Computed values

DFT-r2SCAN gives ZrVFe4 (F-43m) a heat of formation of -0.08 eV atom⁻¹. r2SCAN+rVV10 predicts that orthorhombic Ag₂CuSbO₄ (Cmmm, #65) has a heat of formation of -0.78 eV atom⁻¹. DFT-r2SCAN gives cubic TiTaFe₂ (Fm-3m, #225) a heat of formation of -0.14 eV atom⁻¹. r2SCAN+rVV10 gives monoclinic Sb₃Te₅ (C2/m, #12) a heat of formation of -0.12 eV atom⁻¹.